Simulation summary

Q: What does r2SCAN + a Boltzmann size-effect model give for ε-Ti2N [P42/mnm] ((110) top surface, current in that plane and perpendicular to [001], single crystal with fully diffuse surfaces) (remark: not checked against measurements; its bulk resistivity comes from a calculation that missed its lab check)?
A: The 295 K resistivity of a 5 nm-thick film is 54.8 μΩ·cm, the 295 K resistivity of a 10 nm-thick film is 46.2 μΩ·cm and the 295 K resistivity of a 20 nm-thick film is 41.6 μΩ·cm.

Task: estimate the r2SCAN + a Boltzmann size-effect model result for tetragonal PSn ((001) single crystal, in-plane transport perpendicular to [100], fully diffuse surface scattering (p = 0)) (remark: not checked against measurements; its bulk resistivity comes from a calculation that missed its lab check).
Answer: 295 K resistivity of a 5 nm-thick film 9.37 μΩ·cm, 295 K resistivity of a 10 nm-thick film 7.64 μΩ·cm and 295 K resistivity of a 20 nm-thick film 6.76 μΩ·cm

Task: estimate the r2SCAN + a Boltzmann size-effect model result for Cu2ScSi2 [I4/mmm, no. 139] ((101) single crystal, transport along [010], fully diffuse surface scattering (p = 0)) (remark: not checked against measurements; its bulk resistivity comes from a calculation that missed its lab check).
Answer: 295 K resistivity of a 5 nm-thick film 30.3 μΩ·cm, 295 K resistivity of a 10 nm-thick film 20.4 μΩ·cm and 295 K resistivity of a 20 nm-thick film 14.9 μΩ·cm

Q: What does r2SCAN + a Boltzmann size-effect model give for niccolite (AsNi) ((10-10) single crystal, in-plane transport perpendicular to [-12-10], fully diffuse surface scattering (p = 0)) (remark: not checked against measurements; its bulk resistivity comes from a calculation that missed its lab check; the lattice has imaginary phonons at 295 K in one or more functionals)?
A: The 295 K resistivity of a 5 nm-thick film is 22.1 μΩ·cm, the 295 K resistivity of a 10 nm-thick film is 18.0 μΩ·cm and the 295 K resistivity of a 20 nm-thick film is 15.8 μΩ·cm.

Q: What does r2SCAN + a Boltzmann size-effect model give for Al6Re [Cmcm, no. 63] ((110) single crystal, in-plane transport perpendicular to [1-10], fully diffuse surface scattering (p = 0)) (remark: not checked against measurements; its bulk resistivity comes from a calculation that missed its lab check)?
A: The 295 K resistivity of a 5 nm-thick film is 62.9 μΩ·cm, the 295 K resistivity of a 10 nm-thick film is 52.4 μΩ·cm and the 295 K resistivity of a 20 nm-thick film is 46.9 μΩ·cm.

Task: estimate the r2SCAN + a Boltzmann size-effect model result for BiLi [P4/mmm, no. 123] ((101) single crystal, in-plane transport perpendicular to [010], fully diffuse surface scattering (p = 0)) (remark: not checked against measurements; its bulk resistivity comes from a calculation that missed its lab check).
Answer: 295 K resistivity of a 5 nm-thick film 35.1 μΩ·cm, 295 K resistivity of a 10 nm-thick film 26.4 μΩ·cm and 295 K resistivity of a 20 nm-thick film 21.8 μΩ·cm

Q: What does r2SCAN + a Boltzmann size-effect model give for face-centered tetragonal In ((100) single crystal, transport along [010], fully diffuse surface scattering (p = 0))?
A: The 295 K resistivity of a 5 nm-thick film is 15.5 μΩ·cm, the 295 K resistivity of a 10 nm-thick film is 12.8 μΩ·cm and the 295 K resistivity of a 20 nm-thick film is 11.4 μΩ·cm.

Task: estimate the r2SCAN + a Boltzmann size-effect model result for YMgCu4 [F-43m] ((001) top surface, current in that plane and perpendicular to [110], single crystal with fully diffuse surfaces) (remark: not checked against measurements; its bulk resistivity comes from a calculation that missed its lab check).
Answer: 295 K resistivity of a 5 nm-thick film 21.0 μΩ·cm, 295 K resistivity of a 10 nm-thick film 17.7 μΩ·cm and 295 K resistivity of a 20 nm-thick film 15.6 μΩ·cm

Task: estimate the RPBE + a Boltzmann size-effect model result for Heusler AgAuZn2 (single-crystalline, specularity parameter p = 0, average over crystal orientations) (remark: not checked against measurements; its bulk resistivity comes from a calculation that missed its lab check).
Answer: 295 K resistivity of a 5 nm-thick film 16.8 μΩ·cm, 295 K resistivity of a 10 nm-thick film 12.8 μΩ·cm, 295 K resistivity of a 20 nm-thick film 10.6 μΩ·cm and 295 K resistivity of a 50 nm-thick film 9.27 μΩ·cm

Task: estimate the r2SCAN + a Boltzmann size-effect model result for ZrAu3 [Pmmn] ((101) top surface, current along [010], single crystal with fully diffuse surfaces, with the a axis shorter than b) (remark: not checked against measurements; its bulk resistivity comes from a calculation that missed its lab check).
Answer: 295 K resistivity of a 5 nm-thick film 29.1 μΩ·cm, 295 K resistivity of a 10 nm-thick film 24.4 μΩ·cm and 295 K resistivity of a 20 nm-thick film 22.1 μΩ·cm

Task: estimate the r2SCAN + a Boltzmann size-effect model result for face-centered cubic Rh ((001) single crystal, transport along [110], fully diffuse surface scattering (p = 0)).
Answer: 295 K resistivity of a 5 nm-thick film 8.14 μΩ·cm, 295 K resistivity of a 10 nm-thick film 6.33 μΩ·cm and 295 K resistivity of a 20 nm-thick film 5.37 μΩ·cm

Task: estimate the r2SCAN + a Boltzmann size-effect model result for cubic Laves phase Al2La [Fd-3m] ((111) top surface, current along [10-1], single crystal with fully diffuse surfaces) (remark: not checked against measurements; its bulk resistivity comes from a calculation that missed its lab check).
Answer: 295 K resistivity of a 5 nm-thick film 67.5 μΩ·cm, 295 K resistivity of a 10 nm-thick film 59.1 μΩ·cm and 295 K resistivity of a 20 nm-thick film 55.1 μΩ·cm

Task: estimate the r2SCAN + a Boltzmann size-effect model result for CrB-type BNi ((110) single crystal, transport along [001], fully diffuse surface scattering (p = 0)) (remark: not checked against measurements; its bulk resistivity comes from a calculation that missed its lab check).
Answer: 295 K resistivity of a 5 nm-thick film 16.4 μΩ·cm, 295 K resistivity of a 10 nm-thick film 12.4 μΩ·cm and 295 K resistivity of a 20 nm-thick film 10.2 μΩ·cm

Q: What does PBEsol + a Boltzmann size-effect model give for MoPt2 [Immm, no. 71] ((011) single crystal, in-plane transport perpendicular to [100], fully diffuse surface scattering (p = 0)) (remark: not checked against measurements; its bulk resistivity comes from a calculation that missed its lab check; the lattice has imaginary phonons at 295 K in one or more functionals)?
A: The 295 K resistivity of a 5 nm-thick film is 37.7 μΩ·cm, the 295 K resistivity of a 10 nm-thick film is 30.7 μΩ·cm and the 295 K resistivity of a 20 nm-thick film is 27.1 μΩ·cm.

Q: What does r2SCAN + a Boltzmann size-effect model give for rock-salt HfN [Fm-3m] ((110) top surface, current in that plane and perpendicular to [1-10], single crystal with fully diffuse surfaces) (remark: not checked against measurements; its bulk resistivity comes from a calculation that missed its lab check)?
A: The 295 K resistivity of a 5 nm-thick film is 20.8 μΩ·cm, the 295 K resistivity of a 10 nm-thick film is 18.0 μΩ·cm and the 295 K resistivity of a 20 nm-thick film is 16.6 μΩ·cm.

Q: What does r2SCAN + a Boltzmann size-effect model give for BPd2 [Pnnm, no. 58] ((010) single crystal, transport along [001], fully diffuse surface scattering (p = 0)) (remark: not checked against measurements; its bulk resistivity comes from a calculation that missed its lab check)?
A: The 295 K resistivity of a 5 nm-thick film is 65.6 μΩ·cm, the 295 K resistivity of a 10 nm-thick film is 43.9 μΩ·cm and the 295 K resistivity of a 20 nm-thick film is 32.5 μΩ·cm.

Task: estimate the r2SCAN + spin-orbit coupling + a Boltzmann size-effect model result for Al2IrLi [Fm-3m, no. 225] (single-crystalline, specularity parameter p = 0, average over crystal orientations) (remark: not checked against measurements; its bulk resistivity comes from a calculation that missed its lab check).
Answer: 295 K resistivity of a 5 nm-thick film 19.9 μΩ·cm, 295 K resistivity of a 10 nm-thick film 15.6 μΩ·cm, 295 K resistivity of a 20 nm-thick film 13.3 μΩ·cm and 295 K resistivity of a 50 nm-thick film 11.9 μΩ·cm

Q: What does r2SCAN + a Boltzmann size-effect model give for MnP-type PdSi [Pnma] ((010) top surface, current along [100], single crystal with fully diffuse surfaces) (remark: not checked against measurements; its bulk resistivity comes from a calculation that missed its lab check)?
A: The 295 K resistivity of a 5 nm-thick film is 20.4 μΩ·cm, the 295 K resistivity of a 10 nm-thick film is 16.4 μΩ·cm and the 295 K resistivity of a 20 nm-thick film is 14.2 μΩ·cm.

Q: What does PBEsol + a Boltzmann size-effect model give for AlB2 [P6/mmm, no. 191] (single-crystalline, specularity parameter p = 0, average over crystal orientations) (remark: not checked against measurements; its bulk resistivity comes from a calculation that missed its lab check)?
A: The 295 K resistivity of a 5 nm-thick film is 11.8 μΩ·cm, the 295 K resistivity of a 10 nm-thick film is 8.04 μΩ·cm, the 295 K resistivity of a 20 nm-thick film is 5.87 μΩ·cm and the 295 K resistivity of a 50 nm-thick film is 4.44 μΩ·cm.

Task: estimate the r2SCAN + a Boltzmann size-effect model result for LuPdIn [P-62m] ((0001) top surface, current along [11-20], single crystal with fully diffuse surfaces) (remark: not checked against measurements; its bulk resistivity comes from a calculation that missed its lab check; the phonons aren't converged).
Answer: 295 K resistivity of a 5 nm-thick film 66.5 μΩ·cm, 295 K resistivity of a 10 nm-thick film 61.4 μΩ·cm and 295 K resistivity of a 20 nm-thick film 58.7 μΩ·cm

Task: estimate the RPBE + a Boltzmann size-effect model result for InLi2Pd [F-43m, no. 216] (single-crystalline, specularity parameter p = 0, average over crystal orientations) (remark: not checked against measurements; its bulk resistivity comes from a calculation that missed its lab check).
Answer: 295 K resistivity of a 5 nm-thick film 18.5 μΩ·cm, 295 K resistivity of a 10 nm-thick film 14.1 μΩ·cm, 295 K resistivity of a 20 nm-thick film 11.7 μΩ·cm and 295 K resistivity of a 50 nm-thick film 10.4 μΩ·cm

Q: What does r2SCAN + a Boltzmann size-effect model give for Al3Cu2 [P-3m1, no. 164] ((10-10) single crystal, in-plane transport perpendicular to [-12-10], fully diffuse surface scattering (p = 0)) (remark: not checked against measurements; its bulk resistivity comes from a calculation that missed its lab check)?
A: The 295 K resistivity of a 5 nm-thick film is 23.6 μΩ·cm, the 295 K resistivity of a 10 nm-thick film is 16.1 μΩ·cm and the 295 K resistivity of a 20 nm-thick film is 11.9 μΩ·cm.

Q: What does RPBE + a Boltzmann size-effect model give for C49 Si2Zr (single-crystalline, specularity parameter p = 0, average over crystal orientations) (remark: not checked against measurements; its bulk resistivity comes from a calculation that missed its lab check)?
A: The 295 K resistivity of a 5 nm-thick film is 48.9 μΩ·cm, the 295 K resistivity of a 10 nm-thick film is 36.0 μΩ·cm, the 295 K resistivity of a 20 nm-thick film is 28.9 μΩ·cm and the 295 K resistivity of a 50 nm-thick film is 24.6 μΩ·cm.

Task: estimate the r2SCAN + a Boltzmann size-effect model result for Be2Ta3 [P4/mbm, no. 127] ((001) single crystal, in-plane transport perpendicular to [100], fully diffuse surface scattering (p = 0)) (remark: not checked against measurements; its bulk resistivity comes from a calculation that missed its lab check; the phonons aren't converged).
Answer: 295 K resistivity of a 5 nm-thick film 50.6 μΩ·cm, 295 K resistivity of a 10 nm-thick film 44.3 μΩ·cm and 295 K resistivity of a 20 nm-thick film 41.2 μΩ·cm